Simulation summary

* SiH(CH3)3* → SiH(CH3)2* + CH3* on N(CH3)2/Mo(110) (N(CH3)2 precoverage = 4.5 nm⁻²), 1.12 nm² cell: harmonic transition-state theory on RPBE//rev-vdW-DF2 (remark: the layer rearranges into a higher form than its reference, and a lower one may exist; the barrier may be too low, as DFT didn't follow the whole path; may be too fast, as any rise to the separated fragments isn't counted) log10 of the reactive sticking coefficient at 300 °C, neglecting site blocking by the layer -30.3
* initially bare tetragonal SrTiO3(001), TiO2-ended, after adsorbing 9.9 HF per nm², 1.21 nm² cell: r²SCAN+rVV10 (remark: a rebuilt layer, which a real surface needn't reach; from a provisional projection) mean ICOHP of the intact back bonds to Sr, Ti before the modification (surface O bonded to 1 H of the added atoms) -2.66 eV, mean ICOHP of the intact back bonds to Sr, Ti after the modification (surface O bonded to 1 H of the added atoms) -1.53 eV
* bare monoclinic ZrO2(-111), N atom (bonded to 2 C and Si, and to Zr of the surface) of intact adsorbed SiH2(NEt2)2, coverage 0.75 per nm²: HSE06 ΔSCF on r²SCAN+rVV10 geometries (remark: its lab check passed, but had no case like this) N 1s binding energy (referenced to the vacuum level of the adsorbate-free surface, calibrated to one measured line) 403.68 eV
* H_i in a-In-Ga-Zn-O (In:Ga:Zn = 3:2:1), 174-atom sample no. 8, Fermi level at the conduction band minimum, against ½H2: HSE06 (relaxed in HSE06) (remark: a learned potential made the glass; not checked against measurements; includes a lasting rearrangement of the glass) formation energy E_f at the most favorable site for OH with two neighboring trapped electrons at charge -1 -0.01 eV
* wurtzite gallium nitride (P6_3mc), Cd_Ga–Cd_Ga, charge +1, spin 3/2, about C1 symmetry, nucleus: Ga with 4 N at 1.90 to 1.96 Å, 4.09 Å from the atom with the most spin: PBEsol on HSE06 geometries ⁶⁹Ga quadrupole coupling constant 12.2 MHz, Voronoi spin population of the atom 0.003 electrons
* a-In-Zn-O (cation ratio In:Zn = 1:2), In atom (bonded to 5 O and 1 H; to 6 O without the defect; 2.13 Å from the defect) at an O vacancy holding one H (charge -1; as H on metal; the missing O was bonded to 3 In and 2 Zn; nearest metals In at 1.8 Å, Zn at 2.1 Å, In at 2.3 Å, In at 2.8 Å and Zn at 2.9 Å): HSE06 on r²SCAN geometries (remark: such values missed their lab check, which had only other elements; a learned potential made the glass; it may ionize in a larger cell; metals trap two of the electrons, and in HSE06 such forms are almost never as stable as charge +1) ¹¹⁵In nuclear quadrupole coupling constant (C_Q) 198 MHz
* O at an interstitial site in low-density amorphous InGaZnO4, ρ = 5.24 g cm⁻³, at a site where it rests at charge 0 as a peroxide ion, with O bonded to Ga at 1.99 Å, In at 2.21 Å, and O bonded to Zn at 2.07 Å, In at 2.25 Å, Zn at 2.29 Å: HSE06 (relaxed in HSE06) (remark: a learned potential made the glass; not checked against measurements, and a related check on crystals missed; one site in one model; includes a lasting rearrangement of the glass; a lower form of another sort isn't counted) ε(-/2-) − E_v 0.53 eV
* a-Ga-Zn-O (cation ratio Ga:Zn = 1:1), O atom (bonded to 2 Ga and 2 Zn; 3.14 Å from the defect) at an O vacancy with one H 2.5 Å away (charge -1; as H on metal; the missing O was bonded to 1 Ga and 2 Zn; the metals nearest to the vacant site are Ga at 1.6 Å, Zn at 1.7 Å, Zn at 2.2 Å, Ga at 2.9 Å and Ga at 3.3 Å): LAK on r²SCAN geometries (remark: such values missed their lab check; a learned potential made the glass; metals trap two of the electrons; the sign means little, as η is near 1) ¹⁷O QCC (C_Q) 2.85 MHz
* H_i close to the Ge(001)–HfO2 boundary, 7.0 Å into the Ge from interface 1, the upper (001) face of Ge against HfO2, bonded to 2 Ge at charge +1, bonded to 1 Ge at charge -1: r2SCAN (remark: one site in one model; a metastable level in HSE06; the same calculation in HSE06 missed its lab check) (0/-1) charge transition level above the Ge VBM 0.07 eV
* V_O with added N near the a-Al2O3/a-InGaZnO4 interface, 0.4 Å into the amorphous Al2O3 from interface 2: HSE06 (remark: one site in one model) total spin magnetization in charge state +5 0.00 μB, minimum bond length at the N atom (N–O bond), charge state +5 1.193 Å, IAO charge of the N atom, charge state +5 0.37 e
* substitutional antimony on an titanium site in a-Ti42Si8N50, mean over sites: RPBE on r²SCAN geometries (remark: not checked against measurements; a learned potential made the glass; some hops differ from the host atom's; sites were chosen for an easy hop of the host's atom) binding energy to a neighboring Ti vacancy (positive = attractive) 0.21 eV
* F/W(100) with 30.0 F atoms nm⁻² adsorbed on the originally clean surface, removal of one surface atom as WF4(g), 0.80 nm² cell: rev-vdW-DF2//r²SCAN+rVV10 (remark: not checked against measurements; a rebuilt layer, which a real surface needn't reach; an upper bound; r2SCAN+rVV10's magnetism here may be an artefact) E_rem, lowest value among the sites found, any ligands sourced from the surface 3.64 eV
* 4H-silicon carbide (P6_3mc), N_C–v_C, on the hexagonal site of C and the quasi-cubic site of C, net spin 1 μB at charge +2 and 0 μB at charge +1: HSE06 (remark: the pair isn't bound at some charges; such values missed their lab check) spectral width of the emission at T = 0 K (h⁺ capture, initial q = +1) 0.40 eV
* gas-phase dissociative electron attachment e⁻ + Nb(SiMe3)F4 → Nb(SiMe3)F3⁻ + F: PBE0-D3(BJ)//ωB97X-D3(BJ) (remark: not checked against measurements) thermodynamic energy threshold E_thr at 0 K 3.82 eV
* cubic boron nitride, Ge_i, in the lowest form on its migration path: HSE06 (remark: not checked against measurements) minimum principal component of the elastic dipole tensor for q = 0 (positive = expansive) 32.5 eV, intermediate eigenvalue of the elastic dipole tensor in charge state 0 (positive for lattice expansion) 48.4 eV, largest eigenvalue of the defect force-dipole tensor at charge 0 (positive when the defect expands the lattice) 77.5 eV
* sapphire (alumina), Si_Al–Y_Al, charge -1, atom: O with 2 Al at 1.73 to 1.74 Å and 1 Y at 2.15 Å, 2.1 Å from the defect: PBEsol ΔSCF on r²SCAN geometries (remark: such values missed their lab check) O 1s binding energy shift with respect to the pristine bulk -2.10 eV